HSE06 (partly with r2SCAN force constants) + T-matrix and Boltzmann transport run on 3C-CSi, substitutional Cl impurity at the C site, charge +1, no free-carrier scattering, 1e20 defects/cm³ (remark: the same calculation in r2SCAN missed its lab check on dopants that give free carriers; the defect's scattering is probably a little low; may not be converged in the phonon mesh; from a small supercell, whose images affect the defect strongly) finished: thermal conductivity (lattice part, 200 K) = 369 W/m·K, thermal conductivity (lattice part, 400 K) = 189 W/m·K, thermal conductivity (lattice part, 600 K) = 133 W/m·K